Calculated properties

crystal & symmetry & case & theory & remark & result \\
\hline
binding of F⁻ to [NiF₂(H₂O)₄] in water to give [NiF₃(H₂O)₃]⁻ and H₂O & - & - & ωB97M-V/C-PCM//B3LYP-D4 with no outer waters & the same calculation in ωB97M-V/SMD missed its lab check & binding constant expressed as log10 K at 25 °C 8.1 \\
gaseous SnMe(NMe2)2 & - & name: bis(dimethylamido)(methyl)tin & binary-encounter-Bethe (BEB) theory on Hartree-Fock orbitals with an ωB97M-V threshold & not checked against measurements; its ionization threshold is unsure & ⟨σ_ion v⟩ for Maxwellian electrons at kT_e = 2 eV 1.1e-15 m³/s; ⟨σ_ion v⟩ for Maxwellian electrons at kT_e = 3 eV 6.2e-15 m³/s; ⟨σ_ion v⟩ for Maxwellian electrons at kT_e = 5 eV 3.4e-14 m³/s; ⟨σ_ion v⟩ for Maxwellian electrons at kT_e = 10 eV 1.6e-13 m³/s \\
2H-molybdenum diselenide & P6₃/mmc, #194 & point defect Alᵢ & HSE06 hybrid DFT & - & closest aluminum–selenium distance, charge state +3 2.51 Å; closest aluminum–selenium distance, charge state +2 2.54 Å \\
amorphous Ga2O3 & - & O atom (neighbours Ga at 1.83 Å (which has 3 O), Ga at 1.89 Å (3 O), Ga at 2.01 Å (6 O); 2.16 Å from the defect) at an O vacancy holding one H (charge 0; as H on metal; the missing O was bonded to 3 Ga; nearest metals Ga at 1.4 Å, Ga at 1.8 Å, Ga at 2.6 Å, Ga at 3.4 Å and Ga at 3.5 Å) & HSE06 on r2SCAN geometries & not checked against measurements; a learned potential made the glass; this form is never the stable one in HSE06 & isotropic hyperfine interaction constant of the ¹⁷O nucleus -42.2 MHz; ¹⁷O HFC tensor principal value of least magnitude -28.7 MHz; ¹⁷O hyperfine principal value (intermediate in magnitude) -29.1 MHz; largest-magnitude principal value of the ¹⁷O hyperfine tensor -68.8 MHz \\
silicon & - & point defect Caᵢ, charge +1, spin 1/2, about C3v symmetry, nucleus: Si with 4 Si at 2.34 to 2.49 Å and 1 Ca at 2.81 Å, 2.81 Å from the atom with the most spin, mean of 3 alike & HSE06 hybrid DFT & probably depends on the cell's size & integrated spin magnetization in the atom's Voronoi volume 0.023 electrons; p contribution to the site's PAW-sphere spin magnetisation 0.002 electrons; d-projected spin magnetization within the atom's PAW sphere 0.002 electrons \\
As₂KRh₂ & I4/mmm, #139 & r2SCAN structure & PBEsol + Boltzmann transport with a constant relaxation time & the same calculation in r2SCAN missed its lab check on Hall coefficients for a constant mean free path; so anisotropic that a polycrystal's value can lie far from the mean & ordinary RH (B ∥ a, B → 0, 295 K) -2.52 ×10⁻¹⁰ m³/C; ordinary Hall coefficient R0 in the low-field limit (T = 295 K, H ∥ c, negative for electrons) -5.66 ×10⁻¹⁰ m³/C; ordinary RH at 295 K (low-field limit, directional average, negative if electron-like) -3.56 ×10⁻¹⁰ m³/C \\
one Sb atom on substrate-free monolayer 1H-MoS₂ with one vacant Mo site & - & - & HSE06+rVV10 on r2SCAN+rVV10 geometries & the same calculation in r2SCAN+rVV10 missed its lab check & maximum binding energy over all sites, relative to the free atom (positive = bound) 5.62 eV; penetration transition-state energy vs. free atom -2.66 eV; relative energy of the deepest site (zero: adatom on pristine sheet) -5.31 eV; ΔETS for passing through the sheet (ref. adatom on pristine sheet) -2.35 eV \\
anatase (TiO₂)_8 containing 1 substitutional Hf at Ti positions & - & (101) film at -2% biaxial strain, space group Cm, the ideal anatase cell's axes & r2SCAN+rVV10 & not checked against measurements & a-axis lattice constant 3.841 Å; cell length b 3.724 Å; c 9.605 Å; volume per formula unit 34.31 Å3; largest cell-angle deviation Δθ_max from 90° 2.5 ° \\
Ti(CH₃)Cl₂(ads) → Ti(CH₃)Cl(ads) + Cl(ads) on Al-terminated Al₃Ti(110) & - & - & r2SCAN+rVV10//rev-vdW-DF2 & the same calculation in rev-vdW-DF2 missed its lab check; may include the slab's own magnetism; no saddle was found on the path; the top lies below the separated reactants or products & forward barrier on the proposed reaction coordinate, measured from the adsorbed reactant 0.41 eV \\
wurtzite Zn0.67Mg0.33O with Hf on 4.17% of the cation sites and compensating vacancies on 4.17% of the cation sites & - & stress-free, one quasi-random Zn28Mg16Hf2O48 cell & r2SCAN+rVV10 & not checked against measurements & c-axis longitudinal speed of sound under open-circuit conditions 5.51 km s⁻¹ \\
alpha-AlF3 & R-3c & interstitial Cr, in the growth that favours it most, with chemical potentials relative to the elements of 0 eV for Cr & r2SCAN with HSE06 band edges & a lower state may be missing; not checked against measurements & defect formation energy at the valence band maximum (q = +1) -2.84 eV; defect formation energy at the valence band maximum (q = 0) 7.22 eV \\
the first transition state in the aqueous cleavage of the Si-Si bond of SiH2(OH)-SiH2CH3 (a cluster model of carbon-doped silicon) by HF & - & 3 further explicit waters, etchant at 1 mol/L, associative path; at this point: Si-F forms and 2 H transfers & ωB97M-V/SMD//B3LYP-D4 & - & Si-Si WBO (bond to leaving group) 0.94; central Si atomic charge (IAO) 0.86 e; IAO atomic charge on the departing Si atom 0.55 e; Wiberg bond order (WBO) of the forming silicon–fluorine bond 0.29 \\
SiO₂/Si(110) system with nitrogen incorporation & - & Si atom (bonded to 3 O at 1.60 to 1.62 Å and 1 N at 1.72 Å; 0.9 Å into the amorphous SiO2 from the interface) in a stack & HSE06 ΔSCF & atoms' shifts narrowly missed their lab check; one small model of the interface; the frozen core made Si's shifts 12% too large in test molecules; includes this model's interface dipole & EB − ⟨EB⟩ for Si 2p (average taken inside the Si layer) 2.90 eV \\
gas-phase dissociative ionization e⁻ + ScCl3(NHMe2) → ScCl3⁺ + HNMe2 + 2 e⁻ & - & - & PBE0-D3(BJ)//ωB97X-D3(BJ) & not checked against measurements & thermodynamic threshold (T = 0 K) 12.52 eV \\
gas-phase dissociative ionization e⁻ + tBuCl → CH3CClCH3 + CH3⁺ + 2 e⁻ & - & parent molecule: tert-butyl chloride & CCSD(T)//ωB97X-D3(BJ) & - & thermodynamic threshold (T = 0 K) 13.53 eV \\
aqueous equilibrium [TaO(OH)4(H2O)]⁻ + C6H8O7 ⇌ [Ta(C6H5O7)(OH)3]⁻ + 3 H2O & - & ligand, in any protonation state: citrate & PBE0-D3(BJ)/SMD//B3LYP-D4 with 12 explicit outer waters & not checked against measurements, and ωB97M-V/SMD's mean absolute error on binding constants is 1.8 log units & log K value for the reaction at 25 °C 18.0 \\
SrZn2Ge2 & I4/mmm & r2SCAN structure & LAK + Boltzmann transport with a constant mean free path & not checked against measurements & transverse Lorentz-force magnetoresistance Δρ/ρ (mean over three axes, B × MFP = 100 T nm) 4.3 %; transverse Lorentz-force magnetoresistance Δρ/ρ (mean over three axes, B × MFP = 1000 T nm) 98 %; orbital LMR at B × MFP = 100 T nm (mean of three axes) 2.0 %; orbital LMR at B × MFP = 1000 T nm (mean of three axes) 23 % \\
amorphous form of InGaZnO₄ & - & In atom (bonded to 6 O; 3.41 Å from the defect) at an O vacancy holding one H (charge +1; as H on metal; the missing O was bonded to 1 In and 3 Ga; nearest metals Ga at 2.0 Å, Ga at 2.3 Å, Ga at 2.4 Å, In at 2.5 Å and Ga at 3.7 Å) & LAK on r2SCAN geometries & such values missed their lab check, which had only other elements; a learned potential made the glass; the sign means little, as η is near 1 & ¹¹⁵In quadrupole coupling C_Q (eQV_zz/h) 173 MHz \\
nickel monoaluminide & Pm3̄m, #221 & free-standing (111) slab, 1.07 nm thick,, 13 atomic layers, both faces Al-terminated, with 7.1 O atoms/nm² adsorbed in an ordered layer on the top face, 300 K, current along [10-1] & PBEsol on rescaled r2SCAN geometries & not checked against measurements & Sharvin conductance per width GSh/W at a Fermi-level offset of -0.2 eV 8.00 G₀/nm; Sharvin conductance per width GSh/W at a Fermi-level offset of -0.1 eV 8.59 G₀/nm; Sharvin conductance per width GSh/W at a Fermi-level offset of +0.1 eV 7.24 G₀/nm; Sharvin conductance per width GSh/W at a Fermi-level offset of +0.2 eV 7.78 G₀/nm \\
O-site Cl dopant in amorphous InGaZnO (In/Ga/Zn = 5/1/3) & - & charge -1, as a chloride ion, with two electrons trapped near it, with Cl bonded to In at 2.45 Å, Zn at 2.52 Å, In at 2.77 Å & r2SCAN meta-GGA & a learned potential made the glass; in a larger cell the conduction band may take its electrons & ω_max of the defect (harmonic, host fixed) 287 cm-1; Bader charge on that Cl atom -0.64 e \\
hydroxylated hexagonal La₂O₃(0001) at a coverage of 10.0 OH per nm² & - & reaction O-H* + O-Hf(NMe2)3* → (O)2Hf(NMe2)2* + HNMe2 (later ligand exchange; following O-H* + Hf(NMe2)4 → O-Hf(NMe2)3* + HNMe2; the grafted Hf is bonded to one O and two OH of the surface), 1.20 nm² cell & rev-vdW-DF2//r2SCAN+rVV10 & r2SCAN+rVV10 missed its lab check on barriers & activation energy barrier (Ea) 0.20 eV; backward barrier from the adsorbed products 0.73 eV; maximum uphill energy along the full pathway through desorption, from any state to any later one 0.59 eV \\
dissociation of adsorbed HF into F* and H* on Ru(0001) at a F precoverage of 9.8 nm⁻² & - & 1.02 nm² cell & rev-vdW-DF2 & this method missed its lab check on clean surfaces' barriers; the barrier may be too high, as the path starts above the reactants' lowest state; the layer rearranges into a higher form than its reference, and a lower one may exist & activation barrier for the back reaction starting from separately adsorbed products 1.15 eV; Ea,app (from the gas-phase reactant) 0.89 eV \\
Al₃Ir & P6₃/mmc, #194 & point defect V_Al & PBEsol + transition-state theory with r2SCAN vibrations & the same calculation in r2SCAN missed its lab check on diffusion in compounds; the barrier is too low for transition-state theory; the crystal distorts easily, so it may depend on the cell & lg D of the defect itself, ⊥ c, 300 °C, D in cm² s⁻¹ -3.9 \\
amorphous SiO2 with 4.1 OH per nm² & - & pyridine adsorbed, 1.45 nm² cell & r2SCAN+rVV10 & one patch of a glass that a learned potential made; the slab has a lower form & d(N_ads–H_surf), shortest 1.55 Å; Q_Bader(adsorbate) 0.10 e \\
GaN(0001)/Al₀.₂₅Ga₀.₇₅N heterostructure with Al₀.₂₅Ga₀.₇₅N pseudomorphic to GaN & - & interface 2, the N face, (000-1), of GaN against Al0.25Ga0.75N & TASK & the alloy is an ordered stand-in; the same calculation in HSE06 missed its lab check & valence band offset (VBM of GaN less that of Al0.25Ga0.75N) 0.22 eV \\
the reaction SiH2Cl* → SiH2* + Cl* on Si-terminated TiSi(210) (axes b < c < a) & - & - & harmonic transition-state theory on RPBE//rev-vdW-DF2 & - & log10(k1/s⁻¹), forward step, T = 200 °C 12.1; log10(k1/s⁻¹), forward step, T = 300 °C 12.2; log10(k1/s⁻¹), forward step, T = 400 °C 12.3; log10 kb (s⁻¹ per site, unit coverages) at 300 °C 10.2 \\
hafnium nitride & Fm3̄m, #225 & vacancy-assisted Li migration, on Hf's site, paired with a vacancy of Hf & optB86b-vdW on r2SCAN geometries & not checked against measurements; activation energies built on it missed their lab check & 3D migration barrier 3.67 eV; E_saddle,max (solute hops) − E_min (solute–vacancy pair) 1.45 eV \\
cleavage of the Si–O bond by the oxygen atom of NH₂OH in a Si(OSiH₃)₂(OH)-OSiH₃ cluster representing SiO₂ in water & - & 3 further explicit waters, etchant at 1 mol/L, an alternative to the lowest path found, associative path & LC-ωPBE-D3(BJ)/SMD//B3LYP-D4 & this method missed its lab check & largest free energy barrier at 25 °C measured from the reactants or any preceding minimum 91.6 kJ mol⁻¹ \\
NH₂/NH-terminated β-Si₃N₄(0001) (6.0 NH₂/nm², 6.0 NH/nm²) & - & etch step (*N)2(*NH)Si(CH3) + H2O(g) → (*N)2Si(CH3)(OH)···*NH2 (H2O adding across the Si-N back bond (to *NH)), 1.50 nm² cell & HSE06-D3(BJ)//r2SCAN+rVV10 & not checked against measurements & energy change on adsorption of the intact reactant (negative if bound) -0.49 eV; energy change on forming the product from the separated reactants 1.19 eV \\
the gas-phase reaction Zn(nPr)2 → ZnH(nPr) + propene & - & - & ωB97M-V//PBE0-D3(BJ) & not checked against measurements & ΔH_rxn at 298 K 92.2 kJ mol⁻¹; reaction Gibbs free energy at 298 K and 1 bar 40 kJ mol⁻¹; reaction Gibbs free energy at 500 K and 1 bar 2 kJ mol⁻¹; reaction Gibbs free energy at 700 K and 1 bar -36 kJ mol⁻¹ \\
gaseous Ni(CO)3(PH3)⁻ & - & doublet, in loosely held pieces, anion of: tricarbonyl(phosphine)nickel & ωB97X-D3(BJ) & - & zero-point energy 1.323 eV \\
monolayer WSe₂ capped with amorphous HfO₂ & - & model's 30 Se atoms bonded to three W in the monolayer WSe2 in a stack & PBEsol on HSE06+D3(BJ) geometries & atoms' shifts narrowly missed their lab check; one small model of the interface & mean initial-state Se 3d binding-energy shift (relative to the mean line inside the monolayer WSe2) 0.00 eV; lowest initial-state Se 3d binding-energy shift (relative to the mean line inside the monolayer WSe2) -0.12 eV; highest initial-state Se 3d binding-energy shift (relative to the mean line inside the monolayer WSe2) 0.29 eV \\